Calculated properties

Within DFT (r2SCAN), an N dangling bond (backed by three Ga) with S in place of the N near the interface of SiO2 on the polar faces of Al0.25Ga0.75N (1.1 Å into the Al0.25Ga0.75N from interface 2, the N face, (000-1), of Al0.25Ga0.75N against SiO2) (remark: one site in one model; not checked against measurements) is found to have a passivation reaction energy (negative if exothermic) exchanging atoms with orthorhombic S8 and N2 molecules (Fermi level at mid-gap of Al0.25Ga0.75N) of -0.76 eV.